Computed values

* amorphous SiO2 with 4.1 OH per nm², reaction O-[C4H12NSi]* + Hf(OiPr)4 → O-Hf(OiPr)3* + [C4H12NSi]OiPr (Hf(OiPr)4 = tetraisopropoxohafnium) at a full inhibitor layer of bis(dimethylamino)dimethylsilane (bound by SiMe2(NMe2)2 + H* → SiC4H12N* + C2H7N; 2.1 per nm²), 1.45 nm² cell: ωB97M-V//r2SCAN+rVV10 (remark: not checked against measurements; an unconfirmed saddle; one patch of a glass that a learned potential made; the slab has a lower form) transition-state energy (relative to the separated reactants) 0.21 eV, activation barrier (from the adsorbed state) 1.45 eV